Computed values

Q: What does DFT-PBEsol give for Nb5Zn (space group Cmmm, No. 65)?
A: The D(E) averaged from about 0.2 eV below to about 0.2 eV above E_F is 0.988 states/eV per atom, the arithmetic mean of the Voigt and Reuss shear moduli is 54.21 GPa, the E_VRH is 147.3 GPa, the ν (Hill average) is 0.359, the v_L (polycrystal) is 5.330 km s⁻¹ and the speed of sound (shear waves, polycrystal) is 2.500 km s⁻¹.

Task: estimate the DFT (r2SCAN) result for HfTi2N2 (space group Immm, No. 71) (under 5 GPa).
Answer: D(E) averaged from about 0.2 eV below to about 0.2 eV above E_F 0.388 states/eV per atom

Task: estimate the WC result for BaLiCuSi (space group R3m, No. 160).
Answer: D(E) averaged from about 0.2 eV below to about 0.2 eV above E_F 0.385 states/eV per atom and average Fermi velocity 4.647 10⁵ m/s

Task: estimate the DFT-PBEsol result for Ta2MoWC2 (space group P3m1, No. 156).
Answer: D(E) averaged from about 0.2 eV below to about 0.2 eV above E_F 0.371 states/eV per atom, arithmetic mean of the Voigt and Reuss shear moduli 163.8 GPa, E_VRH 412.8 GPa, C11 527.2 GPa, C12 145.4 GPa and C13 179.6 GPa

Task: estimate the HISS+SOC result for IrRuCu2Al4 (space group P3m1).
Answer: D(E) averaged from about 0.2 eV below to about 0.2 eV above E_F 0.359 states/eV per atom

Task: estimate the hybrid DFT (HSE06) result for NbTiSi (space group I4/mmm).
Answer: D(E) averaged from about 0.2 eV below to about 0.2 eV above E_F 0.441 states/eV per atom

Task: estimate the AM05 result for BaLaZn4 (space group P6/mmm, No. 191).
Answer: D(E) averaged from about 0.2 eV below to about 0.2 eV above E_F 0.804 states/eV per atom

Q: What does hybrid DFT (HSE06) give for VGe (space group P213, No. 198)?
A: The D(E) averaged from about 0.2 eV below to about 0.2 eV above E_F is 0.339 states/eV per atom.